DFT results

compound	space group	theory	volume per atom [Å³/atom]
FePd<sub>2</sub>Cu<sub>2</sub>	C2/m	DFT-r2SCAN	13.1
Sc3IrZn2	Cmmm	DFT-r2SCAN	17.7